Computed values

With HSEsol, we obtain for a (110)-cut slab of NiPtFe4 (approximately 8 Å thick, indexed in the unit cell of the ordered structure) a vacuum work function of 4.91 eV.

Calculations on the (11-20) surface of Co3AgCu3 (R3m) (6.4 Å film) with PBEsol yield an electronic DOS in a window of about ±0.2 eV centered on the Fermi energy of 0.732 states/eV per atom and a largest on-site spin moment of 1.860 μB.

Calculations on Ti4AuZnC2 (P-6m2) with PBEsol yield an electronic DOS in a window of about ±0.2 eV centered on the Fermi energy of 0.722 states/eV per atom, a GH of 74.24 GPa, a polycrystalline Young's modulus (Hill) of 191.4 GPa, an elastic constant C11 of 275.7 GPa, an elastic constant C12 of 117.1 GPa and an elastic constant C13 of 78.35 GPa.

Calculations on Ba substituting for Cs in CsRbZn2P2 (P-3m1) (1 in 4) with DD-r²SCANH yield a calculated width of the largest electronic gap close to EF of 1.016 eV and a calculated energy gap between occupied and unoccupied states of 0.000 eV.

Calculations on the Cu2AgPt (11-20) surface (R-3m) (5.4-Å-thick slab) with PBEsol yield a vacuum work function of 4.67 eV.

Calculations on the CdAs2 (110) surface (Pna2_1) (9.9-Å-thick slab) with PBEsol yield a surface energy per unit area of 0.43 J/m2.

Calculations on a (100)-cut slab of Zn4PdPt (approximately 8 Å thick, indexed in the unit cell of the ordered structure) with r2SCAN yield an electronic DOS in a window of about ±0.2 eV centered on the Fermi energy of 0.295 states/eV per atom.

Calculations on tin at the iron position (Sn_Fe) in FeSi (Pm-3m) (25% Sn-doped) with LDA yield an electronic DOS in a window of about ±0.4 eV centered on the Fermi energy of 0.660 states/eV per atom.

Calculations on a neutral Mg-on-Ti antisite (site 3 of 3) in MgTi5Ni6 (C2/m) (24-atom cell, from the pure elements) with PET-OMat-S (machine-learned potential) yield a formation enthalpy of -0.09 eV.

With LDA, we obtain for a two-dimensional (2D) nanosheet of MoTaS4 (Pmma) (N = 3 layers) a calculated energy band gap of 0.00 eV.

With r²SCAN+D3(BJ), we obtain for S substituting for Cl (site 2 of 3) in TiN3Cl3 (P-1) (1 in 12) a substitution energy of 2.61 eV.

With HSE06+D3(BJ), we obtain for As substituting for Se (6-fold site) in Sc2Se3 (R-3m) (1 in 21) (remark: doubtful: it includes the strain energy of another functional's geometry) a substitution energy of 2.26 eV.

With r2SCAN, we obtain for Ir substituting for Al in B20 PtAl (P213) (1 in 32) an electronic DOS in a window of about ±0.4 eV centered on the Fermi energy of 0.255 states/eV per atom.

With HSE06, we obtain for cobalt at the manganese position (Co_Mn) (site 1 of 2) in Mn2W (P6_3/mmc) (12.5% Co-doped) an electronic DOS in a window of about ±0.4 eV centered on the Fermi energy of 0.640 states/eV per atom.

With TM, we obtain for Ni5Pt3GeSi3 (Pm) an electronic DOS in a window of about ±0.4 eV centered on the Fermi energy of 0.239 states/eV per atom.

With GFN1-xTB (tight binding), we obtain for Bi4STe4Se (Cm) a GH of 25.75 GPa, a polycrystalline Young's modulus (Hill) of 68.59 GPa, a maximum zone-centre vibrational frequency of the computational cell of 248.5 cm-1, a mixing energy relative to Bi4STe5 and Bi4SSe5 in the Cm structure of -10.70 meV atom⁻¹, a νH of 0.332 and a longitudinal sound speed in the polycrystalline material of 3.424 km s⁻¹.